DFT results

Pd1 Sc1 Y1 in Pnma, no. 62, (001) surface, 12.5 Å thick layer by HSE → D(E) averaged from about 0.2 eV below to about 0.2 eV above E$_F$ 0.907 states/eV per atom
Fe1 La1 Si2 in Cmcm, no. 63 by HSE12s → D(E) averaged from about 0.2 eV below to about 0.2 eV above E$_F$ 0.364 states/eV per atom
NaCl-type uranium antimonide, (110) surface, 8.6 Å thick layer by r²SCAN → D(E) averaged from about 0.2 eV below to about 0.2 eV above E$_F$ 0.346 states/eV per atom, DOS spin polarization near E$_F$ 67.59 %, largest on-site spin moment 2.923 μ_B
Ru2O5 in C2/m, neutral O vacancy (site 2 of 3), 28-atom cell, O-rich by MACE-MPA-0 (machine-learned potential) → formation enthalpy 2.2 eV